- reaction Co(iPr-amd)2* → Co(CH3CH(CH3)NC(CH2)NCH(CH3)CH3)(iPr-amd)* + H* on Si-terminated CoSi2(111) precovered with 6.1 H per nm², 1.49 nm² cell, iPr-amd: N,N'-diisopropylacetamidinate: harmonic transition-state theory on RPBE//rev-vdW-DF2 (remark: any barrier to entering the layer is left out; may be too fast, as any rise to the separated fragments isn't counted; may be bound too weakly, as this method favours another spin) log₁₀ of the reaction probability per gas-surface collision at 300 °C, without blocking by the layer -32.4
- thermal ALD of CuAl on Al/Cu-terminated η2-CuAl(001) (axes b < c < a) from Cu(hfac)(vtms), then AlH3(N(CH3)3), doses: 10 Pa for 2 s then 100 Pa for 10 s, with 5 s purges, hfac: hexafluoroacetylacetonate, vtms: vinyltrimethylsilane, SiC5H12: a mean-field microkinetic model on RPBE//rev-vdW-DF2 (worse than guessing on published processes) (remark: this model missed its lab check; the precursor already loosens a ligand as it lands; the model has no sink for the precursor's carbon, so any that stays limits growth; some by-products' volatility is assumed; saturation is unsure, as dense layers rebuild the surface; the cycles deposit an excess of the co-reactant's metal, off the film's composition; the co-reactant alone keeps depositing its own metal) net areal density of Al atoms added per cycle at 400 °C 3.8e+06 atoms/nm², net areal density of Cu atoms added per cycle at 400 °C 0.54 atoms/nm²
- 4H-SiC (P63mc), Sc on Si's site next to interstitial O, 4H polytype, charge +1, spin 1, on the quasi-cubic site of Si, about C1 symmetry, nucleus: C with 3 Si at 1.85 to 1.88 Å and 1 Sc at 2.13 Å, 3.68 Å from the atom with the most spin: r²SCAN on HSE06 geometries (remark: the ground state is unsure) integrated spin magnetization in the atom's Voronoi volume 0.432 electrons
- α-cristobalite SiO$_2$(101) with single silanols (one OH per surface Si) at 4.9 per nm², reaction O-V(NMe2)3* + H2O → O-V(NMe2)2(OH)* + HNMe2 (co-reactant's ligand exchange; following O-H* + V(NMe2)4 → O-V(NMe2)3* + HNMe2; the grafted V is bonded to one O of the surface), 1.63 nm² simulation cell: r²SCAN+rVV10 (remark: this method missed its lab check on barriers; the reference surface isn't in its lowest form; the reference surface relaxed to a lower form) surface reaction barrier from the adsorbed reactant, E$_{act}$ 0.28 eV, apparent activation energy (TS relative to the separated reactants) -0.35 eV, E$_b$,rev referenced to the adsorbed products 0.57 eV, overall barrier height, largest energy difference between any state and a later, higher one, counting desorption 0.73 eV
- Al(CH3CH(CH2)CH3)Cl2 adsorbed on Al-terminated D023-ZrAl3(110): detailed balance with unit sticking on optB88-vdW//rev-vdW-DF2 (remark: the same calculation in rev-vdW-DF2 missed its lab check on binding energies) log10 of the desorption rate constant in s⁻¹ at 200 °C -3.9, log10 of the desorption rate constant in s⁻¹ at 300 °C -0.1, log10 of the desorption rate constant in s⁻¹ at 400 °C 2.6
- a-In-Ga-O (cation ratio In:Ga = 1:5), O atom (of a hydroxyl; neighbours Ga at 1.87 Å (which has 5 O), In at 2.19 Å (6 O); H at 1.040 Å; 1.04 Å from the defect) at interstitial H (charge +1; as a hydroxyl; nearest metals Ga at 2.3 Å, Ga at 2.5 Å, In at 2.5 Å, Ga at 2.6 Å and Ga at 3.0 Å): LAK on r²SCAN geometries (remark: such values missed their lab check; a learned potential made the glass; the sign means little, as η is near 1) nuclear quadrupole coupling constant C_Q of ¹⁷O -3.28 MHz, η (EFG) 0.84
- a-In-Ga-O (cation ratio In:Ga = 2:1), In atom (with a share of the trapped electrons; neighbours O at 2.10, 2.17, 2.27 and 2.37 Å; nearest metal In at 2.97 Å; 1.59 Å from the defect) at an O vacancy with one H 4.1 Å away (charge -1; as H on metal; the missing O was bonded to 1 In and 2 Ga; the metals nearest to the vacant site are In at 1.6 Å, In at 1.6 Å, In at 2.9 Å, In at 3.2 Å and Ga at 3.5 Å): LAK ΔSCF on r²SCAN geometries (remark: not checked against measurements; a learned potential made the glass; metals trap two of the electrons, and in HSE06 such forms are almost never as stable as charge +1; without the cell's charged background, about 0.2 eV higher per unit of positive charge) ΔE$_B$(In 3d) with respect to the pristine-film In average -0.33 eV
- cubic cadmium(II) telluride, silver atom occupying a cadmium lattice site adjacent to a chlorine atom occupying a tellurium lattice site, charge state 0, C_3v symmetry: r²SCAN average Cl–Cd bond length (3 bonds of the defect Cl, 64-site supercell, single k-point) 2.758 angstrom, net μ$_{spin}$ 0 Bohr magnetons
- amorphous In-Ga-Zn-O (In:Ga:Zn = 4:1:1), In atom (bonded to 4 O and 1 H; to 5 O without the defect; 1.87 Å from the defect) at an O vacancy holding one H (charge -1; as H on metal; the missing O was bonded to 2 In, 1 Ga and 1 Zn; nearest metals In at 1.7 Å, Ga at 1.8 Å, Zn at 2.3 Å, In at 2.5 Å and Zn at 3.8 Å): HSE06 on r²SCAN geometries (remark: such values missed their lab check, which had only other elements; a learned potential made the glass; metals trap two of the electrons, and in HSE06 such forms are almost never as stable as charge +1) C_Q(¹¹⁵In) 313 MHz
- the aqueous cleavage of the Ga-O bond of Ga(OH)2(H2O)-OZn(OH)(H2O)2 (a cluster model of an oxide of In, Ga, Zn or Sn, such as IGZO or ITO) by HF2⁻, 3 further explicit waters, etchant at 1 mol/L, a path on which the metal first binds the new group: r²SCAN-D4/SMD//B3LYP-D4 (remark: this method missed its lab check; includes the metal's uptake of water; the metal may hold too few waters; forms with a further bridge, which can be much lower, were left out) Gibbs free energy of the product complex relative to the separated reactants at 25 °C -23.9 kJ/mol
- H-terminated Si(100)-(2×1) (one H per dimer atom) after addition of 3.4 HCl per nm², recoil ejection of H from the surface, 1.18 nm² slab at 0 K, H launched at 3.711 eV along the outward normal from 2.10 Å below the top atom, 1 bond to substrate Si, single run: r²SCAN molecular dynamics ΔPE at 2.14 fs 1.12 eV, ΔPE at 4.96 fs 2.52 eV, ΔPE at 9.23 fs 3.13 eV, ΔPE at 15.25 fs 3.37 eV, ΔPE at 22.88 fs 3.47 eV, ΔPE at 33.13 fs 3.51 eV
- amorphous InGaZnO$_4$ with a low mass density of 4.75 g cm⁻³, O atom (bonded to 1 Ga and 2 Zn; 3.23 Å from the defect) at an O vacancy (charge +2; the missing O was bonded to 2 Ga and 2 Zn; nearest metals Ga at 1.7 Å, Zn at 2.1 Å, Ga at 2.5 Å, Zn at 2.7 Å and Ga at 3.1 Å): HSE06 on r²SCAN geometries (remark: such values missed their lab check; a learned potential made the glass; includes a lasting rearrangement of the glass) nuclear quadrupole coupling constant C_Q of ¹⁷O 5.46 MHz
- clean (0001) surface of β-Si$_3$N$_4$, C atom (bonded to 3 H and C; 2.0 Å above the adsorbate-free surface's top heavy atom; one of 7 alike) of intact adsorbed Ti(OiPr)4, coverage = 0.67/nm2: HSE06 ΔSCF on r²SCAN+rVV10 geometries (remark: not checked against measurements; the surface is metastable, as it has a lower form) core-level C 1s binding-energy shift (relative to C bonded to 3 H and C in gaseous Ti(OiPr)4) 0.36 eV
- nickel monosilicide (Pnma), V_Si–I complex, I coordinated by 6 Ni and 3 Si, vacancy formation energy included, I from HI releasing H$_2$, removed Si referenced to elemental Si: r²SCAN (remark: not checked against measurements) heat of solution without zero-point correction 4.25 eV, ZPE-corrected solution energy 4.27 eV
- Si–O bond hydrolysis of Si(OH)$_3$-OH in water, pure water, 4 explicit water molecules added, via the associative pathway: ωB97M-V/C-PCM//B3LYP-D4 (remark: this method missed its lab check; in ωB97M-V/SMD it lies below a neighboring minimum, so is no barrier from that side) G(TS1) − G(separated reactants) for Si–O bond formation with H transfer at 25 °C 89.3 kJ/mol, free energy at 25 °C of the second activated complex (2 hydrogen transfers) relative to the sum of the individual reactant free energies 96.7 kJ/mol
- Ru segregated to the coincidence interface between Mo(110) and N-terminated wurtzite AlN(000$\bar{1}$), ground-state solute site, one solute per 0.84 nm² of interface, lattice-matched at 6:5 surface cells with a 19.5° twist, AlN strained by 1.4% and -0.6%: r²SCAN (remark: an idealized interface, with no sites tried inside the AlN) nearest N neighbour distance from the Ru solute 2.23 angstrom, nearest Mo neighbour distance from the Ru solute 2.55 angstrom, nearest Al neighbour distance from the Ru solute 3.01 angstrom, Bader charge on the Ru solute atom -0.53 e, Hirshfeld magnetic moment of the Ru solute 0.00 Bohr magnetons, Voronoi atomic volume of segregated Ru 15.3 Å³